Simulation summary

crystal & space group & method & shear modulus of elasticity [GPa] & Young modulus [GPa] \\
\hline
EuMg2N2 & P-3m1 & r2SCAN & 77.7 & 188 \\